## vanadium dioxyfluoride in Pnma
r2SCAN+rVV10 results
c_V(298 K): 0.709 J g⁻¹ K⁻¹

## Sr2Sc2(B2O5)(BO3)2 in P-1
r2SCAN results
c_V(298 K): 0.634 J g⁻¹ K⁻¹

## NiMoF6 in R-3
r2SCAN+U results
c_V(298 K): 0.619 J g⁻¹ K⁻¹

## BSeF in R3m
r2SCAN+rVV10 results
c_V(298 K): 0.509 J g⁻¹ K⁻¹

## TaNbO2N2 in C2/m
r2SCAN results
c_V(298 K): 0.333 J g⁻¹ K⁻¹

## Sr2Bi2O2S3 in C2/m
r2SCAN results
c_V(298 K): 0.283 J g⁻¹ K⁻¹

## SrCrP2O7 in P2_1/c
r2SCAN+U results
c_V(298 K): 0.580 J g⁻¹ K⁻¹

## TaPtGa in F-43m
r2SCAN results
c_V(298 K): 0.159 J g⁻¹ K⁻¹

## CuAl2Si2O7F2 in Pnma
r2SCAN results
c_V(298 K): 0.696 J g⁻¹ K⁻¹

## manganese orthostannate in Imma
r2SCAN+U results
c_V(298 K): 0.475 J g⁻¹ K⁻¹

## Pu2(CN2)3 in C2/m
r2SCAN results
c_V(298 K): 0.303 J g⁻¹ K⁻¹

## HgZnTe2 in Pna2_1
r2SCAN+rVV10 results
c_V(298 K): 0.186 J g⁻¹ K⁻¹

## beryllium metaphosphate in P2_1/c
r2SCAN results
c_V(298 K): 0.770 J g⁻¹ K⁻¹

## La2SeSF2 in P4mm
r2SCAN results
c_V(298 K): 0.327 J g⁻¹ K⁻¹

## trigonal magnesium bismuthide
r2SCAN+rVV10 results
c_V(298 K): 0.243 J g⁻¹ K⁻¹

## AsSBr in P21/c
r2SCAN+rVV10 results
c_V(298 K): 0.372 J g⁻¹ K⁻¹

## MgCdS2 in P3m1
r2SCAN results
c_V(298 K): 0.449 J g⁻¹ K⁻¹

## AuScS2 in R-3m
r2SCAN results
c_V(298 K): 0.295 J g⁻¹ K⁻¹

## cesium perchlorate in Pnma
r2SCAN results
c_V(298 K): 0.443 J g⁻¹ K⁻¹

## CuRuF7 in Imma
r2SCAN results
c_V(298 K): 0.614 J g⁻¹ K⁻¹

## NdAlGe2O7 in P2_1/c
r2SCAN results
c_V(298 K): 0.455 J g⁻¹ K⁻¹

## ErAl3(BO3)4 in R32
r2SCAN results
c_V(298 K): 0.599 J g⁻¹ K⁻¹

## CaSO4 in P6222
r2SCAN results
c_V(298 K): 0.723 J g⁻¹ K⁻¹

## defect chalcopyrite HgAl2Se4 in I-4
r2SCAN results
c_V(298 K): 0.281 J g⁻¹ K⁻¹